Calculated properties

| Compound | Space group | System | Theory | Remark | Result |
|---|---|---|---|---|---|
| Ti2CoAl3 | Pmm2 | - | DFT-PBEsol | - | energy of formation -0.39 eV/atom |
| Y3InP2N2 | P4/mmm | - | DFT (LDA) | doubtful: it includes the strain energy of another functional's geometry | energy of formation -1.04 eV/atom |
| TaWS2Se2 | P3m1 | Sb_S center (next to 3 Ta), 1 in 8 | DFT (LDA) | - | density of states within about 0.4 eV of the Fermi level 0.354 states/eV per atom |
| MnZnTe2 | P-3m1 | (10-10) surface, 7.1 Å film | MACE-MPA-0 (machine-learned potential) | - | surface energy 0.17 J/m2 |
| Sc2AlN3 | P4/mmm | O substituting for N (next to 2 Al and 4 Sc), 1 in 24 | DFT-r2SCAN | - | lattice constant a 3.096 Å; lattice constant c 13.12 Å; mean distance from the doped site to its 6 nearest neighbours 2.239 Å; change in volume per atom -0.071 % |
| NbWSe4 | P-6m2 | Ga_W center, 1 in 4 | GFN1-xTB (tight binding) | doubtful: it relaxed to a cell whose proportions differ from the given one's by over 8% | density of states within about 0.4 eV of the Fermi level 0.762 states/eV per atom |
| CuAuSn | - | (001) thin film, about 13 Å thick ({001} on the underlying tetragonal axes), with Sb for the outermost Sn | DFT-r2SCAN | doubtful | density of states within about 0.2 eV of the Fermi level 0.378 states/eV per atom |
| HgSiN2 | R3m | In_Si center, 1 in 7 | PBE+D3 | doubtful: the average over energy may be far from the value at the Fermi level itself, and can even change the other way | density of states within about 0.4 eV of the Fermi level 0.201 states/eV per atom |
| In4Al3GaP8 | P3m1 | - | DFT-PBEsol | - | mean electron mass 0.18 m_e |
| InGaS2 | R3m | atomically thin sheet, 1 layer | DFT (LDA) | doubtful | ionization energy 6.55 eV |
| HfNbO4 | Pmmn | - | DFT-PBE | - | volume 11.1 Å³/atom |
| SnGeSi4O12 | C2 | - | PBE+D3 | - | volume 13.4 Å³/atom |